DFT results

tetragonal BiIn2Sc5 (#140)
functional: r2SCAN meta-GGA
electric field gradient V_zz at In: -8.55 ×10²¹ V/m²
asymmetry parameter η of the In EFG tensor: 0.64
magnitude of the In quadrupole coupling constant: 160 MHz
maximum indium nuclear quadrupole resonance (NQR) frequency: 25.7 MHz
electric field gradient V_zz at Bi: -26.1 ×10²¹ V/m²
asymmetry parameter η of the Bi EFG tensor: 0.00

orthorhombic LiCsO (#64)
functional: r2SCAN+rVV10
m_e* along c: 0.60 mₑ
electron effective mass along b: 0.61 mₑ
electron effective mass along the a axis: 2.9 mₑ

tetragonal CsIF8 (#129)
functional: r2SCAN shifted to the HSE06 gap
direct absorption onset at α = 1 μm⁻¹: 4.83 eV
calculated E_onset − E_g: 0.76 eV
direct absorption onset at α = 10 μm⁻¹: 5.25 eV
direct optical absorption coefficient α at λ = 589 nm: 0.00 per μm
η_max of an ideal 0.5 μm thick solar cell (direct transitions only): 0.0 %

TaCuSi (Pnma)
functional: r2SCAN meta-GGA
bulk modulus K: 207 GPa

tetragonal SnCa2SrN (#123)
functional: r2SCAN+rVV10
Sr 4d contribution to N(E_F) in states per eV per Sr atom: 0.55
Ca 3d contribution to N(E_F) in states per eV per Ca atom: 0.25
Sn 5s contribution to N(E_F) in states per eV per Sn atom: 0.008
Sn 5p contribution to N(E_F) in states per eV per Sn atom: 1.52
N 2p contribution to N(E_F) in states per eV per N atom: 0.35

Na4Pa3NbN8 (R-3m)
functional: r2SCAN meta-GGA
in-plane (ab) electron effective mass: 3.9 mₑ
m_e* along c: 5.6 mₑ

cubic SnInBa2O6 (#225)
functional: r2SCAN meta-GGA
average Bader volume of Ba: 22.6 Å³
average Bader volume of In: 10.9 Å³
average Bader volume of Sn: 9.4 Å³
average Bader volume of O: 13.7 Å³

tetragonal Ni5SbP (#123)
functional: r2SCAN meta-GGA
plasma frequency: 4.40 eV
Fermi velocity v_F (rms): 3.55 ×10⁵ m/s
resistivity–mean free path product (ρλ): 10.3 ×10⁻¹⁶ Ω m²
ħω_p,min: 4.34 eV
Drude plasma energy (maximum over directions): 4.43 eV
electrical resistivity times electron mean free path (ρ·λ) for transport along the best axis: 9.63 ×10⁻¹⁶ Ω m²

CsBaHgBr5 (C2/c)
functional: r2SCAN+rVV10
⟨q_Bader⟩(Cs): 0.86 e
⟨q_Bader⟩(Ba): 1.57 e
⟨q_Bader⟩(Hg): 0.72 e
⟨q_Bader⟩(Br): -0.63 e

orthorhombic Os8Y3B6 (#69)
functional: r2SCAN meta-GGA
formation energy: -0.42 eV atom⁻¹

tetragonal ZnFeSc2C (#123)
functional: r2SCAN meta-GGA
remark: metallic, and in good metals electrons carry most of the heat
Pugh ratio (K/G): 1.46
longitudinal acoustic velocity: 6.68 km/s
v_t: 3.99 km/s
average sound velocity: 4.42 km/s
θ_D: 530 K
lower limit of lattice thermal conductivity: 1.3 W m⁻¹ K⁻¹

orthorhombic Ta11Ni2Se8 (#58)
functional: r2SCAN meta-GGA
average Bader volume of Ni: 14.5 Å³
average Bader volume of Ta: 15.3 Å³
average Bader volume of Se: 25.9 Å³